Computed values

| formula | symmetry | system | functional | remark | smallest-magnitude principal value of the ²⁹Si hyperfine tensor [MHz] | intermediate-magnitude principal value of the ²⁹Si hyperfine tensor [MHz] | largest-magnitude principal value of the ²⁹Si hyperfine tensor [MHz] |
|---|---|---|---|---|---|---|---|
| 4H-carborundum | - | (O_C–B_C) defect complex, 4H polytype, charge 0, spin 1/2, on the hexagonal site of C and the quasi-cubic site of C, about Cs symmetry, nucleus: Si with 4 C at 1.86 to 1.89 Å, 2.9 Å from the atom with the most spin, mean of 2 alike | HSE06 | the isotropic part lacks core polarization | -38.7 | -39.7 | -45.1 |
| diamond cubic elemental silicon | Fd-3m, no. 227 | Ru_i, charge +1, spin 1/2, about D2d symmetry, nucleus: Si with 4 Si at 2.35 to 2.37 Å, 4.51 Å from the atom with the most spin, mean of 8 alike | HSE06 | the isotropic part lacks core polarization | -4.18 | -4.52 | -5.28 |
| beta-trisilicon tetranitride | - | Cr_Si, charge -2, spin 2, about Cs symmetry, nucleus: Si with 4 N at 1.64 to 1.76 Å, 3.08 Å from the atom with the most spin, mean of 2 alike | HSE06 | the isotropic part lacks core polarization | -6.46 | -7.11 | -8.31 |
| zinc-blende Si0.5Ge0.5 | F-43m, no. 216 | (v_Si–v_Ge) defect complex, an ordered alloy, charge -3, spin 1/2, about C1 symmetry, nucleus: Si with 3 Ge at 2.41 to 2.51 Å, 5.55 Å from the atom with the most spin | HSE06 | sensitive to the k-mesh; rough, as it's sensitive to the k-mesh; the isotropic part lacks core polarization | 57.3 | 57.8 | 63.3 |
| alpha-quartz silicon dioxide | P3_221, no. 154 | Sc_Si, charge +1, spin 1, about C1 symmetry, nucleus: Si with 4 O at 1.61 to 1.66 Å, 1.66 Å from the atom with the most spin | HSE06 | a lower, rearranged state exists; the isotropic part lacks core polarization | 18.3 | 19.0 | 20.5 |